With DFT-r2SCAN, we obtain for $\mathrm{Si_{i}}$ diffusion in Nb$_{2}$N [#162] (remark: not checked against measurements) an energy of the true interstitial above the lowest form, where it takes a host atom's site of 0.72 eV.